First-principles data

Boltzmann equation in PET-MAD, on a structure that the potential relaxed and DFT didn't run on KSrBi (P63/mmc), temperature: 300 finished: mean lattice thermal conductivity at 300 K by the Boltzmann equation in a learned potential = 1.87 W/(m K), lattice thermal conductivity in its best direction at 300 K by the Boltzmann equation in a learned potential = 2.12 W/(m K), lattice thermal conductivity in its worst direction at 300 K by the Boltzmann equation in a learned potential = 1.75 W/(m K), ratio of the best direction's lattice thermal conductivity to the worst's at 300 K by the Boltzmann equation in a learned potential = 1.21, mean lattice thermal conductivity with one isotope of each element at 300 K by the Boltzmann equation in a learned potential = 1.88 W/(m K), mean width of the phonons, as a share of their frequency, at 300 K by the Boltzmann equation in a learned potential = 1.93 %
r2SCAN+rVV10 run on LiIn3GaP3TeS (Imm2) finished: formation energy = -0.58 eV/atom
phonons at Γ and the response to a field (r2SCAN) run on AgCuSc2Te4 (P3m1), temperature: 900, bands: hse06, carriers: electrons, doping: 19 finished: static permittivity, as AMSET was given it = 18.8, polar phonon's effective energy = 26 meV
HSE06, on the structure from r2SCAN0, of the electrons alone, at long wavelengths run on NaHoF4 (P4/nbm) finished: refractive index in HSE06 = 1.452, birefringence in HSE06 = 0.055 [experiment: NaHoF4 (hexagonal, P-6): refractive index = 1.486 (in the basal plane)]